Computed values

At the r2SCAN level, a nearest-neighbor Be_i–Fe_Ga pair in GaN (charge +2, Cs symmetry, local vibrational mode: the 2nd highest of 5) shows a harmonic frequency of 820 cm^-1.
At the rev-vdW-DF2 level, the band of the O-H stretch of weakly hydrogen-bonded OH bonded to Si (2 modes per cell) at the reacting site after the step O-H* + HfCl4 → O-HfCl3* + HCl on (101) surface of α-cristobalite SiO2 with 4.9 Q³ silanols/nm² (1.6 nm² cell) (remark: such values missed their lab check in r2SCAN+rVV10; the product may have lower forms) shows an intensity-weighted band centre (harmonic) of 3644 cm^-1.
At the r2SCAN level, a nearest-neighbor P_Si–F_O pair in hafnon (HfO4Si) (charge -4, C1 symmetry, local vibrational mode: the 2nd highest of 3, mostly of atoms other than the defect's P and F, in a phonon gap) (remark: its lab check passed, but had no case like this; may lie within the host's longitudinal optical band) shows a harmonic frequency of 707 cm^-1.
According to rev-vdW-DF2, the band of the bend of NH bonded to two Si (mixed with the antisymmetric Si-N stretch of NH bonded to two Si; 5 modes per cell) at the reacting site after the step N-H* + HfCl4 → N-HfCl3* + HCl on (10-10) surface of β-Si3N4 bearing 4.5 NH2 and 4.5 NH per square nanometer (1.3 nm² cell) (remark: such values missed their lab check in r2SCAN+rVV10; the product may have lower forms) has an intensity-weighted band centre (harmonic) of 1134 cm^-1.
According to r2SCAN+rVV10, the band of the bend of OH bonded to Mo (mixed with the torsion of OH bonded to Mo; one mode per cell) at the reacting site after the step O-MoO2Cl* + H2O → O-MoO2(OH)* + HCl (earlier: MoO2Cl2 binds at O-H and loses Cl as HCl) on amorphous InGaZnO4 surface with 6.9 OH groups per nm² (1.2 nm² cell) (remark: such values missed their lab check in r2SCAN+rVV10; one small patch, and a learned potential made the glass; the product may have lower forms) has a harmonic vibrational frequency of 1149 cm^-1.
According to r2SCAN+rVV10, the band of the skeletal bend at C bonded to O and Ru (mixed with the skeletal bend at Ru bonded to C and 9 Ru; 2 modes per cell) at the reacting site after the step CoCp(CO)2 → Co(C5H5)(CO)* + CO* on clean (0001) surface of ruthenium (1.0 nm² cell) (remark: such values missed their lab check in r2SCAN+rVV10; the product may have lower forms) has an intensity-weighted band centre (harmonic) of 433 cm^-1 and a harmonic band position after H → D exchange of 433 cm^-1.
At the rev-vdW-DF2 level, the band of the antisymmetric C-H stretch of CH3 bonded to C (mixed with the symmetric C-H stretch of CH2 bonded to C and Ir; 2 modes per cell) at the reacting site before the step Et* + H* → C2H6 (earlier: C2H6 dissociates at a bond to H) on bare Ir(111) (1.0 nm² cell) (remark: such values missed their lab check in r2SCAN+rVV10) shows an intensity-weighted band centre (harmonic) of 2944 cm^-1.
At the r2SCAN level, Hf on La's site next to interstitial O in hexagonal La2O3 (P-3m1) (charge +1, at a 6-fold site of O, C1 symmetry, local vibrational mode: the only one found about its light atoms, mainly a stretch of O-O) (remark: its lab check passed, but had no case like this) shows a harmonic frequency of 914 cm^-1, a harmonic wavenumber after ¹⁶O → ¹⁸O isotopic substitution of the defect's oxygen of 887 cm^-1 and an ω_harm (¹⁶O → ¹⁸O at an O 1.46 Å from the defect O) of 889 cm^-1.
According to PBEsol, C on S's site next to a vacancy of S in 2H-MoS2 (P63/mmc) (2H polytype, at the measured lattice, charge 0, C3v symmetry, local vibrational mode: the highest of 2, 2-fold degenerate) has a harmonic frequency of 724 cm^-1.
At the rev-vdW-DF2 level, the band of the torsion of OH bonded to Hf (mixed with the motion of the slab's own bonds; one mode per cell) at the reacting site before the step O-H* + RuCp2 → O-Ru(C5H5)* + CpH on hydroxylated m-HfO2(-111) with 2.3 terminal and 2.3 bridging OH groups per nm² (1.3 nm² cell) (remark: such values missed their lab check in r2SCAN+rVV10; less sure, as it couples to atoms that were held) shows a harmonic vibrational frequency of 536 cm^-1.
At the HSE06-D3(BJ) level, the band of the O-H stretch of hydrogen-bonded OH bonded to Al and Hf (one mode per cell) at the reacting site after the step O-H* + HfCl4 → O-HfCl3* + HCl on AlN(10-10) with OH and H coadsorbed one per site on all first-layer Al and N atoms respectively (0.9 nm² cell) (remark: the product may have lower forms) shows a harmonic vibrational frequency of 3535 cm^-1.
According to HSE06 at r2SCAN's lattice, a nearest-neighbor N_O–In_Sn pair in α-OSn (charge -1, Cs symmetry, local vibrational mode: the highest of 2) (remark: its lab check passed, but had no case like this) has a harmonic frequency of 580 cm^-1.